Calculated properties

gas-phase reaction Al(CH3CH(CH2)CH3)2(Me-amd) → Al(CH3NC(CH2)NCH3)(CH3CH(CH2)CH3) + CH3CH(CH3)CH3, Me-amd: N,N'-dimethylacetamidinate
functional: RPBE//PBE0-D3(BJ)
remark: not checked against measurements
298 K enthalpy of reaction: 82.5 kJ mol⁻¹

gas-phase reaction TiH(OtBu)3 → Ti(OtBu)2 + tBuOH
functional: ωB97M-V//PBE0-D3(BJ)
remark: not checked against measurements; unsure, as CCSD(T) disagrees
molar enthalpy of reaction, Δ_rH_m, at 298 K: 270.6 kJ mol⁻¹
ΔG (298 K, 1 bar): 206 kJ mol⁻¹
ΔG (500 K, 1 bar): 158 kJ mol⁻¹
ΔG (700 K, 1 bar): 111 kJ mol⁻¹

gas-phase reaction TaF4(NHtBu) → TaF4(NH2) + Me2C=CH2
functional: CCSD(T)//PBE0-D3(BJ)
remark: not checked against measurements
molar enthalpy of reaction, Δ_rH_m, at 298 K: 68.2 kJ mol⁻¹

gas-phase reaction Al(C2H5)2(CH3O) → Al(C2H5)(CH3O) + C2H5
functional: r2SCAN-D4//PBE0-D3(BJ)
remark: not checked against measurements
298 K enthalpy of reaction: 287.4 kJ mol⁻¹

the gas-phase ligand exchange TiCl4 + Al(C2H5)3 → Ti(C2H5)Cl3 + Al(C2H5)2Cl
functional: ωB97M-V//ωB97X-D3(BJ)
remark: not checked against measurements
H(products) − H(reactants) at 298 K: -40.9 kJ mol⁻¹
free enthalpy of reaction Δ_rG at 100 °C and 1 bar: -49.7 kJ mol⁻¹
free enthalpy of reaction Δ_rG at 200 °C and 1 bar: -52.2 kJ mol⁻¹
free enthalpy of reaction Δ_rG at 300 °C and 1 bar: -54.8 kJ mol⁻¹
free enthalpy of reaction Δ_rG at 400 °C and 1 bar: -57.4 kJ mol⁻¹

gas-phase reaction RhCp(chd) + H2 → RhH(chd) + CpH, chd: 1,3-cyclohexadiene
functional: CCSD(T)//PBE0-D3(BJ)
remark: not checked against measurements
molar enthalpy of reaction, Δ_rH_m, at 298 K: 253.8 kJ mol⁻¹

gas-phase reaction Si(CH3)3(NHSi(CH3)3) + SiCl(OSiH3)3 → SiCl(CH3)3 + Si(CH3)3(NHSi(OSiH3)3), second reactant: a molecular model of a chloride; surface modeled: silica
functional: r2SCAN-D4//ωB97X-D3(BJ)
remark: not checked against measurements
H(products) − H(reactants) at 298 K: -33.1 kJ mol⁻¹

gas-phase reaction Cu(NEt2) → Cu(NHEt) + C2H4
functional: CCSD(T)//PBE0-D3(BJ)
remark: not checked against measurements
molar enthalpy of reaction, Δ_rH_m, at 298 K: 82.3 kJ mol⁻¹

gas-phase oxidative addition RhCp + H2O → RhHCp(OH)
functional: PW6B95-D3(BJ)//ωB97X-D3(BJ)
remark: the same calculation in ωB97M-V missed its lab check on transition metals' reaction enthalpies
H(products) − H(reactants) at 298 K: -93.1 kJ mol⁻¹

the gas-phase reaction HfCl3(O2CH) → HfHCl3 + CO2
functional: PBE0-D3(BJ)
remark: not checked against measurements
molar enthalpy of reaction, Δ_rH_m, at 298 K: 174.6 kJ mol⁻¹
reaction entropy at a temperature of 298 K and a pressure of 1 bar: 142 J/(mol K)

gas-phase reaction Ni(CO)4 → Ni(CO)3 + CO
functional: ωB97M-V//PBE0-D3(BJ) in PySCF
remark: this method missed its lab check; unsure, as CCSD(T) disagrees
298 K enthalpy of reaction: 88.6 kJ mol⁻¹

gas-phase reaction Al(CH3CH(CH2)CH3)F2 → Al(CH3)F2 + CH3CHCH2
functional: ωB97M-V//PBE0-D3(BJ)
remark: this method missed its lab check
298 K enthalpy of reaction: 79.3 kJ mol⁻¹

the gas-phase reaction Rh(EtCp)(chd) → Rh(EtCp) + chd, chd: 1,3-cyclohexadiene
functional: r2SCAN+rVV10//PBE0-D3(BJ)
remark: not checked against measurements
298 K enthalpy of reaction: 360.2 kJ mol⁻¹

gas-phase reaction AlH(CH3)Br → Al(CH3)Br + H
functional: r2SCAN+rVV10//PBE0-D3(BJ)
remark: not checked against measurements
298 K enthalpy of reaction: 331.9 kJ mol⁻¹

gas-phase reaction SiF3CH3 → CH3 + SiF3
functional: RPBE//PBE0-D3(BJ)
298 K enthalpy of reaction: 376.3 kJ mol⁻¹

gas-phase reaction Rh(C2H4)2Cp → Rh(C2H4)Cp + C2H4
functional: ωB97M-V//PBE0-D3(BJ) in PySCF
remark: not checked against measurements
298 K enthalpy of reaction: 158.1 kJ mol⁻¹